| compound | system | theory | remark | adsorption energy relative to that on the clean surface (positive = destabilized) [eV] |
|---|---|---|---|---|
| MoCp(CO)2(NO) adsorbed on Mo(110) precovered with 9.1 NH per nm² | surface cell area 1.75 nm² | rev-vdW-DF2 | this method missed its lab check on clean surfaces; an adsorbed state may be short-lived; it may split as it lands | 0.96 |
| NH2NH(ad) on a Ru(0001) slab preloaded with 1.9 C5H4Et groups per nm² | surface cell area 1.59 nm² | r2SCAN+rVV10//rev-vdW-DF2 | the same calculation in rev-vdW-DF2 missed its lab check on clean surfaces; the clean surface's cell may differ in width | 0.44 |
| H2(ad) on a Rh(111) slab preloaded with 2.5 C5H4Et groups per nm² | surface cell area 1.57 nm² | r2SCAN+rVV10//rev-vdW-DF2 | the same calculation in rev-vdW-DF2 missed its lab check on clean surfaces; an adsorbed state may be short-lived; it may split as it lands; the slab's lower magnetic state isn't used; the clean surface's cell may differ in width; it binds differently on the clean surface | 0.60 |
| SiH2Cl coadsorbed with a pre-existing acetylacetonate adlayer (1.9 acac per nm²) on a Ni/Si-terminated NiSi(111) slab | 1.54 nm² cell, acac: acetylacetonate | RPBE//rev-vdW-DF2 | the same calculation in rev-vdW-DF2 missed its lab check on clean surfaces; the clean surface's cell may differ in width | 0.43 |
| Ir(acac)(CO)2 adsorbed on Ir(111) precovered with 11.2 Al per nm² | 1.61 nm² cell, acac: acetylacetonate | RPBE//rev-vdW-DF2 | the same calculation in rev-vdW-DF2 missed its lab check on clean surfaces; the surface itself rearranges; a bond is so stretched that an adsorbate may be little more than its pieces; the layer rearranges into a higher form than its reference, and a lower one may exist; it may split as it lands; the search may have missed a lower arrangement of the layer; it binds differently on the clean surface | -0.94 |
| Ni(CH2CHCH2)Cp adsorbed on Al/Ni-terminated NiAl(110) precovered with 12.8 Al per nm² | 0.94 nm² cell | rev-vdW-DF2 | this method missed its lab check on clean surfaces; it binds differently on the clean surface | -0.17 |
| AlH(CH3)2F adsorbate on Al-terminated RuAl(100) bearing 13.0 F atoms nm⁻² | surface cell area 1.07 nm² | RPBE//rev-vdW-DF2 | the same calculation in rev-vdW-DF2 missed its lab check on clean surfaces; the surface itself rearranges; the layer rearranges into a higher form than its reference, and a lower one may exist; it binds differently on the clean surface | 2.63 |
| C6H6 adsorbed on the Si-terminated C54-TiSi2(111) surface precovered with 17.6 Si atoms/nm² | surface cell area 1.82 nm² | RPBE//rev-vdW-DF2 | the same calculation in rev-vdW-DF2 missed its lab check on clean surfaces; the layer is metastable; the clean surface's cell may differ in width | 0.00 |